Calculated properties

NbAs (I4_1md), free-standing 2.95 nm thick (001) film, 20 atomic layers thick, inequivalent surfaces, Nb-terminated top covered by an ordered nitrogen overlayer at 8.3 atoms nm⁻² by RPBE on rescaled r2SCAN geometries (remark: this method missed its lab check on elements' work functions) => average work function of the top and bottom surfaces 5.69 eV
HCHO adsorbed on Ir(111) precovered with 1.9 (Cp) per nm², 1.61 nm² cell by r2SCAN+rVV10//rev-vdW-DF2 (remark: the same calculation in rev-vdW-DF2 missed its lab check on clean surfaces; an adsorbed state may be short-lived; the layer has a lower arrangement that the search missed; the clean surface's cell may differ in width) => coverage-induced change in adsorption energy from the clean surface (positive if weaker) 0.05 eV